Simulation summary

- As4 Hg1 Mg4 Zn3 in P1: MACE-MPA-0 (machine-learned potential) (remark: doubtful: it relaxed to a cell whose proportions differ from the given one's by over 8%) E_f -0.3 eV/atom
- LaRu2Zn2C in P4/mmm: DFT (r2SCAN) E_f -0.3 eV/atom
- Ag2 Cd1 Ge1 S3 Se1 in Cm: AM05 (remark: doubtful: it includes the strain energy of another functional's geometry) E_f -0.3 eV/atom
- Al1 Au1 Ti1 in F-43m: MS2 E_f -0.5 eV/atom
- Ge2 Si7 Sn1 in R3m: DFT (PBEsol) E_f 0.1 eV/atom
- HfZr2S3Se3 in P3m1: MACE-MPA-0+D3(BJ) (machine-learned potential) E_f -1.5 eV/atom
- Al3 Ga1 P3 Sb1 in Cm: DFT-LDA (remark: doubtful: it includes the strain energy of another functional's geometry) E_f -0.4 eV/atom
- In1 Ru3 Sc4 in P4/mmm: rMS-RPBEl (remark: doubtful: it includes the strain energy of another functional's geometry) E_f -0.5 eV/atom